Relaxed structures from a DFT study of these cases:
- an O vacancy with added 2 H near the interface of amorphous HfO2 on amorphous SiO2
- an O vacancy near the interface of amorphous HfO2 on amorphous SiO2

They can include metastable forms and reference structures, such as a clean host or a free molecule. Learned potentials proposed many of the starting structures, and made any amorphous part.

A periodic cell (H2Hf40O149Si35, charge +1, net moment 1 μB), relaxed in r2SCAN:
226
Lattice="11 0 0 0 11 0 0 0 24.3671" pbc="T T T"
O 7.017 3.695 0.065
Si 7.972 2.375 0.182
Hf 8.018 7.354 0.163
Hf 3.303 10.764 0.216
O 1.19 3.268 0.566
O 0.8 8.728 0.584
O 6.998 1.259 0.912
Hf 4.312 7.598 0.905
O 9.287 2.801 1.074
Hf 10.583 4.61 1.157
O 6.225 8.02 1.213
O 1.626 0.27 1.265
O 9.022 8.713 1.404
Hf 10.807 10.402 1.397
O 8.699 5.829 1.49
Hf 7.25 10.09 1.478
O 3.972 0.893 1.86
O 3.441 9.286 1.861
O 8.989 0.146 1.978
Hf 2.217 2.103 2.067
O 0.637 5.865 2.289
O 4.14 3.377 2.514
O 3.424 6.707 2.476
Hf 5.634 1.955 2.686
O 0.143 1.387 2.902
O 5.819 10.793 2.919
O 7.356 3.01 2.964
O 0.179 9.129 3.012
Hf 9.221 1.881 3.103
O 9.799 4.12 3.227
Hf 7.882 4.964 3.206
Hf 1.607 7.625 3.222
O 7.521 9.129 3.298
O 1.498 3.457 3.409
Hf 9.314 8.27 3.414
Hf 3.709 10.455 3.494
O 5.96 5.499 3.622
Hf 3.99 5.084 3.668
O 2.531 1.008 3.915
Hf 0.372 4.978 4.338
O 8.325 6.655 4.333
O 8.159 0.588 4.359
O 10.898 7.091 4.412
O 2.735 8.759 4.462
O 5.341 1.686 4.619
O 2.176 5.976 4.596
Hf 6.654 10.097 4.84
Hf 1.105 1.967 4.989
O 9.984 2.315 5.163
O 4.665 10.174 5.217
O 3.865 3.88 5.316
O 9.258 9.081 5.314
O 7.625 4.409 5.432
O 6.135 8.168 5.443
O 4.468 6.283 5.57
O 0.272 0.145 5.662
Hf 6.533 6.216 5.688
O 1.263 3.866 5.826
O 10.165 5.285 6.04
Hf 9.191 0.321 6.064
Hf 4.115 8.358 6.124
Hf 9.818 7.292 6.228
Hf 4.433 2.193 6.323
O 2.412 1.622 6.607
Hf 9.064 3.605 6.558
Hf 2.747 5.147 6.585
O 7.283 10.638 6.69
O 8.375 1.815 7.148
O 8.032 6.776 7.061
O 0.465 8.018 7.125
Hf 0.817 10.059 7.204
O 2.766 9.687 7.359
O 4.86 0.556 7.527
O 3.165 7.01 7.465
O 5.911 2.88 7.568
O 9.801 10.285 7.747
O 3.412 3.665 7.935
O 5.077 8.732 7.893
O 0.002 3.025 8.007
O 1.253 5.503 8.027
O 5.815 5.756 8.07
Hf 6.753 0.981 8.192
Hf 1.822 2.226 8.493
O 8.782 4.218 8.48
O 0.887 0.437 8.668
Hf 1.68 7.408 8.798
Hf 7.779 6.01 8.945
Hf 3.997 10.327 8.935
Hf 5.106 3.993 9.223
Hf 10.815 4.618 9.213
O 9.776 6.483 9.23
Hf 4.896 7.354 9.331
O 3.302 1.23 9.529
O 8.416 1.073 9.634
O 0.424 8.926 9.581
O 6.082 10.453 9.551
O 3.207 8.479 9.699
Hf 10.105 10.784 9.712
O 6.919 7.582 9.799
O 3.781 5.776 9.912
O 5.958 2.183 10.028
O 6.863 4.606 10.189
O 1.379 3.526 10.266
Hf 7.979 2.882 10.536
O 1.055 6.26 10.488
O 9.057 9.264 10.63
O 9.829 3.701 10.881
Hf 10.386 7.66 10.873
Hf 7.038 9.377 10.885
O 3.986 3.621 10.988
O 10.839 0.9 11.124
O 3.95 10.568 11.339
Hf 4.201 1.652 11.392
Hf 2.569 5.038 11.405
O 5.209 8.348 11.39
Hf 0.254 2.615 11.879
O 8.927 6.653 11.88
O 7.273 10.752 12.24
O 2.375 1.897 12.345
Si 4.242 9.306 12.304
O 7.894 2.32 12.378
O 0.34 7.931 12.552
O 5.452 1.562 12.907
O 1.012 4.364 12.949
H 7.274 8.094 12.947
Si 7.002 1.128 13.04
O 3.468 5.876 12.966
O 2.953 8.674 13.073
Si 8.314 7.092 13.294
O 5.173 9.76 13.597
Si 1.834 1.438 13.833
O 0.315 1.943 13.78
O 1.919 10.859 13.979
O 7.689 5.864 14.147
Si 10.994 7.638 14.088
O 9.627 4.147 14.249
Si 4.333 6.019 14.295
O 5.418 7.257 14.263
O 9.391 7.853 14.252
Si 0.218 4.585 14.387
Si 2.237 9.358 14.371
O 7.476 0.938 14.579
O 5.038 4.587 14.599
O 0.355 6.171 14.62
Si 5.742 8.789 14.754
O 2.797 2.13 14.916
O 0.909 8.658 14.941
Si 8.397 4.774 15.115
O 7.222 9.36 15.195
O 3.286 9.362 15.623
O 7.218 3.825 15.748
O 3.494 6.349 15.688
Si 7.736 10.847 15.714
O 0.702 3.933 15.79
Si 5.608 3.903 15.955
O 4.943 2.467 16.307
O 9.258 10.926 16.265
Si 3.382 2.045 16.41
O 9.12 5.473 16.384
H 5.37 8.096 16.631
O 0.335 1.484 16.858
O 6.823 0.222 16.998
O 3.094 0.587 17.028
Si 0.886 3.015 17.099
Si 3.288 10.01 17.106
O 5.065 4.851 17.205
Si 4.127 6.158 17.154
O 2.496 3.024 17.352
O 5.331 7.365 17.387
Si 10.048 0.688 17.465
O 4.742 9.808 17.729
Si 8.934 5.715 17.956
O 2.307 9.147 18.047
O 9.163 1.825 18.239
O 7.594 6.549 18.181
Si 6.147 10.403 18.183
O 3.109 6.553 18.32
O 0.141 3.535 18.45
O 10.171 6.565 18.517
O 6.984 9.049 18.553
O 10.427 10.609 18.616
Si 6.485 7.534 18.658
O 8.684 4.346 18.757
Si 9.684 3.127 19.066
Si 2.563 7.917 19.078
O 5.961 0.314 19.47
O 1.202 7.551 19.777
Si 10.645 7.224 19.908
O 5.824 7.08 20.034
Si 9.894 10.22 20.105
O 3.628 8.397 20.207
O 9.859 8.608 20.215
O 8.401 10.774 20.363
Si 7.015 0.536 20.668
O 9.674 2.898 20.679
O 7.209 2.119 20.788
O 10.432 6.165 21.114
Si 4.682 7.555 21.114
O 10.872 10.897 21.199
Si 8.355 2.878 21.636
O 3.896 6.28 21.699
O 7.796 4.346 22.002
O 6.335 10.962 21.999
O 5.422 8.494 22.213
O 0.96 1.871 22.603
O 5.184 4.233 22.647
O 0.996 7.515 22.629
Si 0.401 0.332 22.658
Si 10.631 6.581 22.677
O 2.568 4.112 22.767
Si 3.851 5.135 22.875
O 8.531 2.058 23.038
Si 6.136 9.733 22.999
O 1.706 10.283 22.96
Si 6.668 4.64 23.145
O 9.387 7.454 23.148
Si 1.95 2.802 23.509
O 6.744 6.173 23.557
Si 1.573 8.679 23.56
O 10.75 5.331 23.706
O 3.176 8.606 23.832
O 7.497 9.344 23.78
O 10.419 0.029 23.872
O 3.087 1.797 24.085
O 3.908 5.914 24.278
O 5.25 10.27 24.259

A periodic cell (H2Hf40O149Si35, charge +1, net moment 1 μB), relaxed in r2SCAN:
226
Lattice="11 0 0 0 11 0 0 0 24.3671" pbc="T T T"
O 7.009 3.669 0.073
Hf 7.993 7.369 0.128
Si 7.989 2.369 0.169
Hf 3.27 10.749 0.237
O 0.77 8.665 0.532
O 1.153 3.284 0.621
O 7.033 1.245 0.922
Hf 4.301 7.584 0.903
O 9.294 2.81 1.076
Hf 10.538 4.65 1.129
O 6.207 8.05 1.219
O 1.56 0.254 1.299
Hf 10.777 10.299 1.301
O 9.021 8.704 1.406
O 8.684 5.825 1.465
Hf 7.264 10.104 1.481
O 3.937 0.885 1.891
O 3.419 9.28 1.876
O 9.043 0.143 1.988
Hf 2.187 2.089 2.096
O 0.615 5.861 2.324
O 4.13 3.374 2.511
O 3.404 6.708 2.495
Hf 5.631 1.963 2.675
O 5.823 10.811 2.921
O 0.192 1.527 2.987
O 7.363 3.001 2.97
O 0.193 9.114 2.994
Hf 9.238 1.893 3.103
O 9.792 4.133 3.23
Hf 7.857 4.969 3.179
Hf 1.629 7.646 3.266
O 7.541 9.164 3.311
Hf 9.319 8.284 3.439
Hf 3.719 10.455 3.505
O 1.597 3.502 3.568
O 5.938 5.492 3.606
Hf 3.968 5.071 3.66
O 2.516 0.978 3.94
Hf 0.335 5.018 4.317
O 8.31 6.659 4.292
O 8.191 0.601 4.374
O 10.905 7.116 4.446
O 2.763 8.77 4.493
O 5.346 1.722 4.614
O 2.171 5.98 4.646
Hf 6.671 10.138 4.849
Hf 1.084 1.902 5.015
O 9.991 2.336 5.193
O 4.681 10.224 5.237
O 3.868 3.913 5.34
O 9.261 9.071 5.349
O 7.618 4.433 5.417
O 6.157 8.211 5.455
O 4.489 6.332 5.575
O 0.271 0.123 5.705
Hf 6.56 6.249 5.679
O 1.282 3.863 5.862
O 10.186 5.294 6.032
Hf 9.191 0.336 6.108
Hf 4.161 8.422 6.158
Hf 4.462 2.215 6.336
Hf 9.868 7.321 6.286
O 2.441 1.642 6.619
Hf 9.044 3.635 6.555
Hf 2.854 5.242 6.61
O 7.283 10.685 6.703
O 8.052 6.793 7.047
O 0.533 8.074 7.11
O 8.405 1.845 7.185
Hf 0.825 10.108 7.307
O 2.776 9.732 7.418
O 3.273 7.054 7.521
O 4.88 0.603 7.565
O 5.943 2.921 7.568
O 0.11 3.166 7.814
O 9.792 10.311 7.796
O 3.455 3.712 7.94
O 1.309 5.574 7.949
O 5.115 8.806 7.92
O 5.867 5.795 8.077
Hf 6.767 1.033 8.237
Hf 1.893 2.272 8.517
O 8.845 4.276 8.476
O 0.83 0.569 8.706
Hf 1.727 7.464 8.785
Hf 7.826 6.08 8.967
Hf 4.047 10.357 8.996
O 9.867 6.584 9.076
Hf 5.143 4.039 9.248
Hf 10.867 4.7 9.162
Hf 4.93 7.393 9.34
O 3.328 1.273 9.548
O 0.475 8.998 9.549
O 6.12 10.508 9.6
O 8.452 1.159 9.655
O 3.227 8.508 9.715
O 6.961 7.659 9.773
Hf 10.078 10.866 9.772
O 3.833 5.801 9.923
O 5.996 2.244 10.036
O 1.399 3.555 10.211
O 6.902 4.671 10.192
O 1.077 6.264 10.407
Hf 8.01 2.96 10.571
O 9.085 9.29 10.653
O 9.885 3.754 10.825
Hf 10.43 7.704 10.817
O 4.003 3.654 11.007
Hf 7.052 9.411 10.965
O 10.842 0.939 11.191
O 5.192 8.369 11.333
O 3.948 10.597 11.336
Hf 4.211 1.687 11.444
Hf 2.615 5.095 11.439
O 8.951 6.577 11.652
Hf 0.291 2.682 11.876
O 7.417 10.879 12.177
Si 4.26 9.326 12.306
O 2.398 1.959 12.389
O 7.931 2.44 12.416
O 0.433 7.801 12.48
H 7.332 8.033 12.72
O 5.514 1.59 12.891
O 1.027 4.424 12.94
Si 7.078 1.195 13.05
O 3.508 5.963 12.951
Si 8.336 6.994 13.088
O 3.014 8.73 13.16
O 5.321 9.773 13.466
O 1.691 10.827 13.738
Si 1.79 1.411 13.838
O 0.322 2.058 13.787
O 7.696 5.771 13.913
Si 0.028 7.578 14.022
O 9.412 7.742 14.04
O 5.569 7.28 14.118
O 9.65 4.195 14.335
Si 4.428 6.112 14.272
Si 0.248 4.582 14.422
Si 2.16 9.442 14.372
O 5.035 4.624 14.533
O 7.539 0.951 14.572
O 0.407 6.165 14.668
Si 5.865 8.801 14.667
O 0.85 8.662 14.873
O 2.783 1.853 15.004
O 7.393 9.319 14.987
Si 8.352 4.844 15.08
Si 7.772 10.777 15.645
O 7.204 3.857 15.681
O 3.677 6.526 15.672
O 3.063 9.685 15.677
O 0.739 3.921 15.809
Si 5.588 3.92 15.895
H 5.15 8.957 15.882
O 4.976 2.451 16.194
O 8.872 5.739 16.333
O 9.272 10.9 16.252
Si 3.449 2 16.469
O 0.381 1.449 16.827
O 6.733 0.028 16.856
Si 0.944 2.978 17.102
O 5.004 4.797 17.144
Si 4.352 6.288 17.141
Si 3.267 10.06 17.23
O 3.283 0.655 17.329
O 2.547 3.038 17.322
Si 10.088 0.651 17.434
O 5.662 7.199 17.404
O 4.692 9.645 17.839
Si 8.97 5.757 17.945
O 2.245 9.211 18.146
Si 6.132 10.282 18.135
O 9.199 1.761 18.231
O 3.274 6.696 18.269
O 10.347 6.448 18.424
O 0.212 3.444 18.476
O 8.753 4.275 18.531
O 7.039 9.032 18.617
O 10.485 10.57 18.572
O 7.846 6.599 18.677
Si 6.552 7.494 18.719
Si 9.714 3.092 19.011
Si 2.621 7.942 19.098
O 6.047 0.322 19.348
Si 10.726 7.152 19.829
O 1.295 7.414 19.779
O 5.817 7.129 20.11
O 9.966 8.559 20.135
Si 9.953 10.171 20.052
O 3.594 8.436 20.313
O 8.474 10.74 20.363
Si 7.054 0.474 20.586
O 9.641 2.936 20.637
O 7.214 2.056 20.791
O 10.423 6.138 21.071
Si 4.665 7.558 21.155
O 10.935 10.866 21.152
Si 8.339 2.861 21.607
O 3.873 6.271 21.739
O 6.334 10.864 21.891
O 7.75 4.316 21.991
O 5.383 8.436 22.336
Si 0.402 0.315 22.619
O 0.937 1.864 22.639
Si 10.61 6.585 22.618
O 0.978 7.521 22.574
O 5.151 4.208 22.686
O 2.536 4.106 22.813
Si 3.827 5.126 22.897
O 8.555 2.068 23.031
Si 6.107 9.736 22.988
O 1.715 10.282 22.974
Si 6.644 4.611 23.149
O 9.363 7.449 23.117
Si 1.57 8.657 23.518
Si 1.909 2.806 23.555
O 6.734 6.138 23.592
O 10.743 5.357 23.687
O 7.47 9.372 23.804
O 10.393 10.975 23.808
O 3.158 8.592 23.855
O 3.029 1.806 24.173
O 5.213 10.347 24.215
O 3.893 5.893 24.315

A periodic cell (H2Hf40O149Si35, charge +2), relaxed in r2SCAN:
226
Lattice="11 0 0 0 11 0 0 0 24.3671" pbc="T T T"
O 7.027 3.707 0.046
Hf 8.035 7.361 0.132
Si 7.969 2.38 0.167
Hf 3.301 10.781 0.212
O 0.79 8.737 0.549
O 1.194 3.272 0.558
O 7.002 1.27 0.919
Hf 4.323 7.621 0.9
O 9.295 2.811 1.044
Hf 10.601 4.628 1.144
O 6.244 8.011 1.203
O 1.626 0.281 1.261
O 9.033 8.726 1.388
Hf 10.812 10.4 1.359
O 8.715 5.836 1.456
Hf 7.263 10.101 1.472
O 3.978 0.906 1.85
O 3.415 9.287 1.876
O 9.011 0.161 1.968
Hf 2.226 2.122 2.059
O 0.652 5.894 2.279
O 4.165 3.393 2.504
O 3.443 6.725 2.475
Hf 5.652 1.97 2.671
O 0.176 1.464 2.899
O 7.373 3.032 2.945
O 5.826 10.807 2.913
O 0.201 9.152 2.989
Hf 9.243 1.908 3.075
O 9.817 4.146 3.208
Hf 7.896 4.984 3.167
Hf 1.637 7.661 3.208
O 7.54 9.157 3.293
O 1.552 3.507 3.405
Hf 9.335 8.299 3.394
Hf 3.718 10.477 3.489
O 5.973 5.519 3.61
Hf 3.998 5.096 3.655
O 2.555 1.04 3.912
O 8.178 0.622 4.342
Hf 0.394 5.017 4.318
O 8.34 6.679 4.298
O 10.923 7.129 4.402
O 2.734 8.79 4.482
O 5.372 1.708 4.614
O 2.196 6.01 4.599
Hf 6.672 10.133 4.83
Hf 1.125 2.017 4.968
O 10.002 2.353 5.155
O 4.682 10.193 5.208
O 3.878 3.913 5.32
O 9.285 9.11 5.3
O 7.636 4.432 5.409
O 6.165 8.202 5.438
O 0.289 0.187 5.6
Hf 6.558 6.249 5.638
O 4.49 6.315 5.566
O 1.272 3.902 5.829
Hf 9.211 0.373 6.043
O 10.186 5.321 6.013
Hf 4.139 8.381 6.114
Hf 9.844 7.329 6.201
Hf 4.455 2.223 6.303
Hf 9.078 3.653 6.524
O 2.434 1.651 6.596
Hf 2.76 5.18 6.583
O 7.313 10.679 6.681
O 8.069 6.775 7.041
O 8.4 1.861 7.139
Hf 0.86 10.097 7.118
O 0.466 8.059 7.156
O 2.793 9.688 7.344
O 4.879 0.59 7.51
O 3.218 7.023 7.506
O 5.922 2.914 7.569
O 9.868 10.338 7.716
O 3.42 3.706 7.95
O 5.102 8.782 7.879
O 1.244 5.56 8.028
O 0.049 3.032 8.059
O 5.817 5.759 8.082
Hf 6.776 1.031 8.168
Hf 1.864 2.25 8.485
O 8.841 4.259 8.452
O 0.982 0.417 8.63
Hf 1.705 7.45 8.816
Hf 7.785 6.002 8.916
Hf 4.009 10.363 8.91
Hf 5.123 4.012 9.24
Hf 10.85 4.647 9.234
Hf 4.914 7.368 9.279
O 9.744 6.48 9.383
O 3.347 1.28 9.54
O 6.103 10.511 9.525
O 8.449 1.092 9.623
O 6.944 7.625 9.708
O 3.246 8.511 9.71
O 0.456 8.941 9.659
Hf 10.184 10.835 9.669
O 3.816 5.804 9.95
O 5.991 2.211 10.037
O 6.907 4.612 10.191
O 1.419 3.584 10.301
O 1.089 6.309 10.505
O 9.105 9.335 10.549
Hf 8.002 2.868 10.561
Hf 7.099 9.4 10.761
O 9.838 3.738 10.913
Hf 10.389 7.718 10.893
O 4.022 3.653 11.036
O 10.921 0.962 11.076
O 3.987 10.579 11.299
Hf 4.218 1.674 11.401
Hf 2.612 5.088 11.434
O 5.291 8.343 11.373
Hf 0.291 2.665 11.876
O 8.685 7.028 11.949
Si 4.274 9.301 12.229
O 7.34 10.615 12.296
O 2.42 1.905 12.398
O 7.949 2.212 12.381
O 0.291 7.814 12.631
O 5.503 1.482 12.878
Si 7.042 1.029 13.036
O 1.044 4.396 12.978
O 3.497 5.933 13.034
O 2.987 8.692 13.014
H 7.225 8.189 13.329
Si 8.382 7.114 13.487
O 5.224 9.716 13.539
Si 1.804 1.369 13.827
O 0.332 2.005 13.79
O 1.678 10.778 13.788
O 7.723 5.862 14.225
Si 0.048 7.574 14.189
O 9.633 4.119 14.251
Si 6.118 8.681 14.335
Si 2.234 9.379 14.289
Si 0.24 4.518 14.419
Si 4.306 6.027 14.398
O 9.441 7.867 14.431
O 5.384 7.284 14.534
O 7.445 0.853 14.605
O 5.054 4.607 14.642
O 0.335 6.101 14.725
O 2.799 1.816 15.006
O 1.032 8.563 14.979
Si 8.432 4.718 15.165
O 7.094 9.341 15.422
O 3.294 9.597 15.499
O 0.717 3.846 15.81
O 7.235 3.786 15.759
O 3.462 6.301 15.791
Si 7.74 10.844 15.795
Si 5.627 3.889 15.98
O 9.293 10.891 16.248
O 4.971 2.445 16.283
O 9.173 5.401 16.421
Si 3.438 1.966 16.471
O 0.406 1.396 16.891
Si 3.362 10.007 17.041
O 6.936 0.245 17.141
Si 0.928 2.943 17.124
O 5.109 4.82 17.249
Si 4.136 6.105 17.243
O 3.301 0.574 17.285
O 2.541 2.989 17.344
H 5.059 8.35 17.373
O 4.912 9.648 17.445
Si 10.082 0.636 17.469
O 5.311 7.317 17.543
Si 8.991 5.672 17.99
O 2.475 9.043 17.96
O 9.204 1.797 18.208
O 7.619 6.466 18.181
Si 6.207 10.315 18.205
O 3.076 6.439 18.396
O 0.197 3.458 18.482
O 10.21 6.566 18.52
O 6.986 8.952 18.62
O 10.406 10.546 18.621
Si 6.529 7.417 18.749
O 8.755 4.311 18.798
Si 9.728 3.067 19.083
Si 2.61 7.866 19.081
O 5.854 0.167 19.497
O 1.207 7.672 19.766
Si 10.67 7.241 19.912
O 3.736 8.351 20.146
Si 9.852 10.195 20.114
O 5.932 6.987 20.162
O 9.823 8.584 20.238
O 8.342 10.738 20.326
Si 6.951 0.489 20.658
O 7.168 2.071 20.73
O 9.66 2.804 20.685
O 10.492 6.159 21.1
Si 4.728 7.52 21.145
O 10.825 10.9 21.191
Si 8.313 2.821 21.605
O 3.873 6.287 21.713
O 7.775 4.299 21.953
O 6.3 10.966 22.021
O 5.416 8.491 22.244
Si 0.392 0.345 22.635
O 0.959 1.88 22.581
O 5.181 4.242 22.643
O 1.03 7.52 22.607
Si 10.666 6.585 22.666
O 2.566 4.122 22.773
Si 3.85 5.139 22.888
O 1.7 10.296 22.931
O 8.477 2.017 23.016
Si 6.13 9.733 23.022
Si 6.677 4.637 23.114
O 9.418 7.458 23.129
Si 1.946 2.805 23.497
O 6.784 6.175 23.504
Si 1.581 8.696 23.535
O 10.783 5.339 23.694
O 3.18 8.636 23.831
O 7.51 9.355 23.773
O 10.415 0.05 23.854
O 3.086 1.799 24.067
O 3.926 5.93 24.285
O 5.259 10.255 24.298

A periodic cell (H2Hf40O149Si35, charge +2), relaxed in r2SCAN:
226
Lattice="11 0 0 0 11 0 0 0 24.3671" pbc="T T T"
O 7.008 3.705 0.037
Hf 8.017 7.359 0.124
Si 7.951 2.378 0.158
Hf 3.284 10.78 0.202
O 1.177 3.27 0.549
O 0.774 8.738 0.546
O 6.983 1.269 0.91
Hf 4.306 7.619 0.891
O 9.276 2.81 1.035
Hf 10.583 4.625 1.136
O 6.226 8.009 1.194
O 1.612 0.281 1.253
O 8.697 5.835 1.449
O 9.014 8.725 1.38
Hf 10.796 10.405 1.356
Hf 7.244 10.098 1.463
O 3.962 0.905 1.841
O 3.399 9.286 1.867
O 8.991 0.159 1.961
Hf 2.21 2.121 2.05
O 0.634 5.892 2.27
O 4.145 3.392 2.495
O 3.425 6.723 2.466
Hf 5.634 1.968 2.662
O 0.155 1.455 2.886
O 7.354 3.031 2.937
O 5.808 10.806 2.905
O 0.181 9.152 2.983
Hf 9.223 1.906 3.067
O 9.799 4.144 3.2
Hf 7.879 4.983 3.16
Hf 1.618 7.66 3.198
O 7.521 9.154 3.284
O 1.529 3.502 3.395
Hf 9.316 8.296 3.384
Hf 3.701 10.475 3.479
Hf 3.981 5.096 3.647
O 5.955 5.518 3.603
O 2.536 1.038 3.902
O 8.158 0.62 4.333
Hf 0.376 5.014 4.309
O 8.322 6.677 4.292
O 10.904 7.127 4.392
O 2.716 8.787 4.473
O 5.351 1.706 4.606
O 2.178 6.008 4.589
Hf 6.654 10.129 4.821
Hf 1.107 2.013 4.959
O 9.983 2.349 5.145
O 4.664 10.19 5.199
O 3.859 3.911 5.311
O 9.265 9.109 5.291
O 7.619 4.43 5.402
O 6.146 8.198 5.431
O 0.271 0.184 5.591
Hf 6.539 6.246 5.632
O 4.471 6.312 5.558
O 1.254 3.899 5.82
Hf 9.193 0.37 6.034
O 10.168 5.319 6.004
Hf 4.12 8.379 6.104
Hf 9.825 7.327 6.191
Hf 4.436 2.221 6.295
Hf 9.061 3.65 6.516
O 2.415 1.649 6.587
Hf 2.741 5.178 6.574
O 7.295 10.676 6.673
O 8.052 6.773 7.033
O 8.382 1.858 7.13
O 0.447 8.056 7.147
Hf 0.841 10.094 7.109
O 2.774 9.685 7.335
O 4.86 0.588 7.501
O 3.2 7.02 7.497
O 5.903 2.911 7.561
O 9.849 10.335 7.706
O 3.401 3.703 7.941
O 5.083 8.78 7.87
O 0.03 3.031 8.05
O 1.225 5.558 8.019
O 5.799 5.757 8.072
Hf 6.758 1.029 8.159
O 8.823 4.257 8.444
Hf 1.845 2.248 8.476
O 0.963 0.415 8.62
Hf 1.686 7.447 8.807
Hf 7.766 5.999 8.908
Hf 3.99 10.361 8.901
Hf 5.105 4.009 9.231
Hf 10.832 4.645 9.226
Hf 4.895 7.366 9.269
O 9.725 6.476 9.377
O 3.329 1.277 9.531
O 6.085 10.509 9.517
O 8.43 1.09 9.614
O 6.926 7.623 9.699
O 3.228 8.509 9.701
O 0.437 8.938 9.65
Hf 10.165 10.833 9.659
O 3.798 5.801 9.941
O 5.972 2.208 10.028
O 6.888 4.61 10.182
O 1.401 3.581 10.292
O 1.071 6.307 10.496
O 9.086 9.333 10.54
Hf 7.984 2.865 10.552
Hf 7.081 9.397 10.753
O 9.819 3.736 10.904
Hf 10.371 7.716 10.885
O 4.003 3.65 11.027
O 10.903 0.96 11.066
O 3.968 10.577 11.289
Hf 4.2 1.671 11.392
Hf 2.593 5.085 11.425
O 5.272 8.341 11.364
Hf 0.272 2.662 11.868
O 8.666 7.028 11.942
Si 4.255 9.299 12.22
O 7.322 10.613 12.288
O 2.402 1.903 12.389
O 7.931 2.209 12.372
O 0.273 7.812 12.623
O 5.485 1.479 12.869
Si 7.024 1.026 13.027
O 1.025 4.393 12.97
O 3.478 5.93 13.025
O 2.969 8.688 13.006
H 7.207 8.188 13.323
Si 8.364 7.114 13.48
O 5.205 9.715 13.53
Si 1.786 1.366 13.817
O 0.313 2 13.78
O 1.662 10.775 13.778
O 9.615 4.117 14.242
O 7.705 5.862 14.219
Si 0.03 7.573 14.181
Si 6.098 8.68 14.327
Si 2.217 9.376 14.28
Si 0.221 4.517 14.411
Si 4.288 6.025 14.389
O 9.423 7.867 14.423
O 5.365 7.283 14.524
O 7.426 0.851 14.596
O 5.036 4.605 14.634
O 0.316 6.1 14.716
O 2.78 1.813 14.997
O 1.015 8.561 14.971
Si 8.414 4.717 15.158
O 7.074 9.34 15.414
O 3.277 9.594 15.491
O 0.699 3.842 15.8
O 7.217 3.785 15.752
O 3.444 6.3 15.783
Si 7.72 10.843 15.788
Si 5.609 3.888 15.972
O 9.272 10.889 16.242
O 4.952 2.444 16.274
O 9.157 5.397 16.414
Si 3.419 1.964 16.462
O 0.386 1.394 16.882
Si 3.343 10.005 17.033
O 6.915 0.244 17.132
Si 0.909 2.941 17.115
O 5.09 4.819 17.241
Si 4.118 6.104 17.235
O 3.283 0.572 17.277
O 2.522 2.987 17.335
H 5.039 8.351 17.368
O 4.892 9.645 17.439
Si 10.062 0.635 17.462
O 5.292 7.316 17.535
Si 8.974 5.671 17.982
O 2.455 9.041 17.951
O 9.184 1.797 18.2
O 7.602 6.466 18.169
Si 6.188 10.313 18.198
O 3.056 6.437 18.387
O 0.178 3.457 18.472
O 10.193 6.565 18.512
O 6.968 8.951 18.611
O 10.387 10.547 18.614
Si 6.511 7.415 18.739
O 8.736 4.311 18.792
Si 9.709 3.067 19.075
Si 2.591 7.864 19.073
O 5.835 0.166 19.49
O 1.19 7.671 19.76
Si 10.652 7.24 19.905
O 3.72 8.349 20.136
Si 9.833 10.194 20.108
O 5.916 6.985 20.153
O 9.805 8.582 20.231
O 8.322 10.736 20.32
Si 6.932 0.488 20.651
O 7.15 2.07 20.722
O 9.642 2.802 20.677
O 10.476 6.158 21.093
Si 4.71 7.519 21.135
O 10.805 10.899 21.186
Si 8.295 2.82 21.597
O 3.856 6.286 21.704
O 7.757 4.298 21.944
O 6.281 10.966 22.014
O 5.398 8.49 22.235
Si 0.373 0.344 22.63
O 0.94 1.879 22.573
O 5.163 4.241 22.634
O 1.011 7.519 22.603
Si 10.648 6.583 22.659
O 2.548 4.121 22.763
Si 3.832 5.138 22.879
O 1.681 10.295 22.924
O 8.459 2.016 23.008
Si 6.112 9.731 23.014
Si 6.659 4.636 23.105
O 9.4 7.457 23.121
Si 1.929 2.804 23.488
O 6.766 6.174 23.495
Si 1.563 8.695 23.531
O 10.763 5.336 23.686
O 10.398 0.051 23.85
O 3.163 8.636 23.823
O 7.493 9.353 23.763
O 3.07 1.798 24.057
O 3.908 5.929 24.276
O 5.242 10.252 24.291
